Calculations on tetragonal cesium tetrafluoroaurate (CsAuF4) (I-4m2) with at 0 K, r2SCAN yield a largest linear electro-optic coefficient at constant strain of 3.41 pm/V, a maximum n³r (clamped) of 9.8 pm/V and a clamped (n³r/ε)_max with ε along the field of 3.09 pm/V.
Calculations on orthorhombic silver orthovanadate (Ag3VO4) (Pmn2_1) with at 0 K, r2SCAN yield a largest linear electro-optic coefficient at constant strain of 3.48 pm/V, a constant-strain EO figure of merit n³r in the most favorable direction of 44.2 pm/V and a maximum clamped EO figure of merit n³r/εr (εr in the field direction) of 4.24 pm/V.
Calculations on tetragonal lead bismuth oxyiodide (PbBiO2I) (I4mm) with at 0 K, r2SCAN+rVV10 yield a largest linear electro-optic coefficient at constant strain of 6.84 pm/V, a maximum n³r (clamped) of 112.3 pm/V and a clamped (n³r/ε)_max with ε along the field of 3.50 pm/V.
With at 0 K, r2SCAN, we obtain for tetragonal lithium tetraborate (Li2B4O7) (I4_1cd) a largest linear electro-optic coefficient at constant strain of 1.61 pm/V, a constant-strain EO figure of merit n³r in the most favorable direction of 6.0 pm/V and a maximum clamped EO figure of merit n³r/εr (εr in the field direction) of 1.01 pm/V.
Calculations on HgIF (R3m) with at 0 K, r2SCAN+rVV10 yield a largest linear electro-optic coefficient at constant strain of 33.95 pm/V, a maximum n³r (clamped) of 307.9 pm/V and a clamped (n³r/ε)_max with ε along the field of 20.11 pm/V.
With at 0 K, r2SCAN, we obtain for hexagonal H6IrPbRb (P6_3mc) a largest linear electro-optic coefficient at constant strain of 6.01 pm/V, a maximum clamped EO figure of merit n³r/εr (εr in the field direction) of 5.10 pm/V and a constant-strain EO figure of merit n³r in the most favorable direction of 52.7 pm/V.
With at 0 K, r2SCAN+rVV10, we obtain for monoclinic Br2H2IRb (Cm) a largest linear electro-optic coefficient at constant strain of 12.01 pm/V, a maximum n³r (clamped) of 68.2 pm/V and a clamped (n³r/ε)_max with ε along the field of 6.31 pm/V.
Calculations on tetragonal AgGaS4Si (I-4) with at 0 K, r2SCAN yield a largest linear electro-optic coefficient at constant strain of 3.37 pm/V, a constant-strain EO figure of merit n³r in the most favorable direction of 44.5 pm/V and a maximum clamped EO figure of merit n³r/εr (εr in the field direction) of 5.36 pm/V.